* CF<sub>2</sub>CCHCCF(a) → CCCHCCF<sub>2</sub>(a) + F(a) on the Al-terminated (001) face of θ-CuAl<sub>2</sub>: optB88-vdW//rev-vdW-DF2 (remark: the same calculation in rev-vdW-DF2 missed its lab check; the saddle has no imaginary mode on a rigid slab; the saddle is mainly another motion than the bond's breaking) activation barrier from the adsorbed reactant 0.09 eV, energy of the transition state relative to the gas-phase reactant -4.58 eV
* the reaction HCHO* → HCO* + H* on Mo(321): r2SCAN+rVV10//rev-vdW-DF2 (remark: the same calculation in rev-vdW-DF2 missed its lab check) activation barrier from the adsorbed reactant 0.53 eV, energy of the transition state relative to the gas-phase reactant -2.31 eV
* the reaction Ti(CH2)Cl3* → TiCl3* + CH2* on N/Ti-terminated TiN(100): optB88-vdW//rev-vdW-DF2 (remark: the same calculation in rev-vdW-DF2 missed its lab check; an earlier saddle may be higher) activation barrier from the adsorbed reactant 2.04 eV
* scission of surface-bound SiCl<sub>2</sub>CH<sub>3</sub> into surface-bound CH<sub>3</sub> and SiCl<sub>2</sub> on Ru(0001): optB88-vdW//rev-vdW-DF2 (remark: the same calculation in rev-vdW-DF2 missed its lab check) activation barrier from the adsorbed reactant 0.78 eV
* scission of surface-bound Al(CH<sub>3</sub>)<sub>3</sub> into surface-bound Al(CH<sub>3</sub>)<sub>2</sub> and CH<sub>3</sub> on Cu(111): r2SCAN+rVV10//rev-vdW-DF2 (remark: the same calculation in rev-vdW-DF2 missed its lab check; only an estimate, as no saddle converged) activation barrier from the adsorbed reactant 0.21 eV, energy of the transition state relative to the gas-phase reactant -0.90 eV
* the reaction Si3H8* → SiH3SiH2SiH2* + H* on Si-terminated ZrSi2(021) (axes c < a < b): rev-vdW-DF2 (remark: this method missed its lab check; a pose with a barely broken bond is lower) activation barrier from the adsorbed reactant 0.17 eV
* reaction SiC* → C* + Si* on Si-terminated C54-TiSi2(111): rev-vdW-DF2 (remark: this method missed its lab check) activation barrier from the adsorbed reactant 1.25 eV
* *SiHF<sub>2</sub> → *SiF<sub>2</sub> + *H over Ir(211): rev-vdW-DF2 (remark: this method missed its lab check; the saddle is mainly another motion than the bond's breaking) activation barrier from the adsorbed reactant 0.04 eV
* bond scission in adsorbed C<sub>2</sub>H<sub>4</sub> to give 2 CH<sub>2</sub>* on Co(0001): rev-vdW-DF2 (remark: this method missed its lab check) activation barrier from the adsorbed reactant 0.92 eV, energy of the transition state relative to the gas-phase reactant -0.23 eV
* the reaction CN* → C* + N* on Si-terminated tetragonal MoSi2(112): rev-vdW-DF2 (remark: this method missed its lab check; the surface itself rearranges; a much lower path may exist) activation barrier from the adsorbed reactant 1.86 eV
* the reaction Ni(EtCp)* → Ni* + (EtCp)* on Al/Ni-terminated NiAl(110): r2SCAN+rVV10//rev-vdW-DF2 (remark: the same calculation in rev-vdW-DF2 missed its lab check) activation barrier from the adsorbed reactant 1.96 eV
* the reaction Al(N(CH3)2)(Me-amd)* → Al(N(CH3)2)* + Me-amd* on Al/Ir-terminated IrAl(110), Me-amd: N,N'-dimethylacetamidinate: r2SCAN+rVV10//rev-vdW-DF2 (remark: the same calculation in rev-vdW-DF2 missed its lab check; DFT didn't follow the whole path) activation barrier from the adsorbed reactant 0.94 eV
* scission of surface-bound CCHNCC into surface-bound CCHNC and a carbon adatom on Ni(111): r2SCAN+rVV10//rev-vdW-DF2 (remark: the same calculation in rev-vdW-DF2 missed its lab check) activation barrier from the adsorbed reactant 1.37 eV
* *Al(C<sub>2</sub>H<sub>5</sub>)F<sub>2</sub> → *AlF<sub>2</sub> + *C<sub>2</sub>H<sub>5</sub> on the Al-terminated (110) facet of Al<sub>3</sub>Ti: RPBE//rev-vdW-DF2 activation barrier from the adsorbed reactant 0.53 eV, energy of the transition state relative to the gas-phase reactant -0.61 eV
* decomposition of adsorbed Al(Me-amd)I2 into adsorbed Al(Me-amd)I and one iodine adatom on the Al/Sc-terminated (111) surface of Al<sub>3</sub>Sc, Me-amd: N,N'-dimethylacetamidinate: rev-vdW-DF2 (remark: this method missed its lab check; an adsorbate has partly split) activation barrier from the adsorbed reactant 0.10 eV
* surface dissociation step CH<sub>3</sub>CHCH<sub>2</sub>N(CH<sub>3</sub>)CH<sub>3</sub>* + * → CH<sub>3</sub>CHCHN(CH<sub>3</sub>)CH<sub>3</sub>* + H* on Ni/Si-terminated NiSi(111): RPBE//rev-vdW-DF2 (remark: the barrier may be too low, as DFT didn't follow the whole path) activation barrier from the adsorbed reactant 1.03 eV
* reaction Mo((CH3)3CN)2(N(CH3)2)(NH3)* → Mo((CH3)3CN)2(N(CH3)2)(NH2)* + H* on Mo/N-terminated β-Mo2N(001): RPBE//rev-vdW-DF2 (remark: the program warned about an electronic state; only an estimate, as no saddle converged) activation barrier from the adsorbed reactant 0.70 eV
* surface dissociation step Hf(NH)I<sub>4</sub>* + * → Hf(NH)I<sub>3</sub>* + I* on Hf/N-terminated HfN(100): optB88-vdW//rev-vdW-DF2 (remark: the same calculation in rev-vdW-DF2 missed its lab check; the program warned about an electronic state) activation barrier from the adsorbed reactant 0.30 eV
* C<sub>2</sub>H<sub>2</sub>(ads) → CHC(ads) + H(ads) on Si-terminated NbSi<sub>2</sub>(10-12): optB88-vdW//rev-vdW-DF2 (remark: the same calculation in rev-vdW-DF2 missed its lab check) activation barrier from the adsorbed reactant 0.97 eV, energy of the transition state relative to the gas-phase reactant -1.63 eV
* the reaction COOH* → CO2* + H* on Al-terminated Al3Ta(110): optB88-vdW//rev-vdW-DF2 (remark: the same calculation in rev-vdW-DF2 missed its lab check; further bonds break past the saddle) activation barrier from the adsorbed reactant 0.95 eV
* the reaction acac* → CH3C(O)CHC(CH2)O* + H* on Al/Co-terminated CoAl(110), acac: acetylacetonate: rev-vdW-DF2 (remark: this method missed its lab check) activation barrier from the adsorbed reactant 0.56 eV
* the reaction TaNBr3* → TaBr3* + N* on N-terminated ε-TaN(10-11): RPBE//rev-vdW-DF2 (remark: the saddle has no imaginary mode on a rigid slab; the barrier may be too low, as DFT didn't follow the whole path) activation barrier from the adsorbed reactant 1.75 eV
* Me-amd* + SiH* formation from SiHN(C(CH<sub>3</sub>)(NCH<sub>3</sub>))(CH<sub>3</sub>)* on a (111)-oriented Rh surface, Me-amd: N,N'-dimethylacetamidinate: r2SCAN+rVV10//rev-vdW-DF2 (remark: the same calculation in rev-vdW-DF2 missed its lab check; the slab's lower magnetic state isn't used) activation barrier from the adsorbed reactant 0.27 eV
* NH* dissociation to H* and N* on the Al-terminated RuAl(100) surface: r2SCAN+rVV10//rev-vdW-DF2 (remark: the same calculation in rev-vdW-DF2 missed its lab check) activation barrier from the adsorbed reactant 1.54 eV
* COH(ads) → CO(ads) + H(ads) on Si-terminated CoSi<sub>2</sub>(111): optB88-vdW//rev-vdW-DF2 (remark: the same calculation in rev-vdW-DF2 missed its lab check) activation barrier from the adsorbed reactant 0.53 eV
* the reaction HCN* → CH* + N* on Al-terminated γ-TiAl(110): r2SCAN+rVV10//rev-vdW-DF2 (remark: the same calculation in rev-vdW-DF2 missed its lab check; the slab's lower magnetic state isn't used) activation barrier from the adsorbed reactant 0.62 eV, energy of the transition state relative to the gas-phase reactant -2.01 eV
* the reaction CCCHCC* → CHCC* + C2* on Al/Rh-terminated RhAl(110): r2SCAN+rVV10//rev-vdW-DF2 (remark: the same calculation in rev-vdW-DF2 missed its lab check) activation barrier from the adsorbed reactant 1.85 eV
* reaction Mo((CH3)3CN)2(CH3NCH2)(N(CH3)2)* → Mo((CH3)3CN)2(N(CH3)2)* + CH3NCH2* on Si-terminated Mo3Si(110): RPBE//rev-vdW-DF2 (remark: the barrier may be too low, as DFT didn't follow the whole path) activation barrier from the adsorbed reactant 0.30 eV
* elementary step *SiHOC(CH<sub>3</sub>)(CHC(CH<sub>3</sub>)(O)) → *acac + *SiH over PtSi(011) (Si-terminated, cell with b < a < c), acac: acetylacetonate: optB88-vdW//rev-vdW-DF2 (remark: the same calculation in rev-vdW-DF2 missed its lab check; a much lower path may exist) activation barrier from the adsorbed reactant 1.54 eV
* the reaction SiBr2N(CH3)2* → N(CH3)2* + SiBr2* on Si-terminated tetragonal WSi2(112): RPBE//rev-vdW-DF2 activation barrier from the adsorbed reactant 0.11 eV
* the reaction cyclo[CH2CHCHCHCHCH]* → C6H6* + H* on Ru/Si-terminated CsCl-type RuSi(110): r2SCAN+rVV10//rev-vdW-DF2 (remark: the same calculation in rev-vdW-DF2 missed its lab check) activation barrier from the adsorbed reactant 0.85 eV
* dissociation of adsorbed PO into adsorbed O and P on Co/Si-terminated CoSi(100): optB88-vdW//rev-vdW-DF2 (remark: the same calculation in rev-vdW-DF2 missed its lab check) activation barrier from the adsorbed reactant 0.22 eV